rhombohedral MgZn<sub>6</sub>Se<sub>5</sub>Te<sub>2</sub> (space group R3m), Sb substituting for Zn (SbZn) (site 2 of 6), 1 in 18 / MACE-MPA-0 (machine-learned potential) / substitution energy 1.89 eV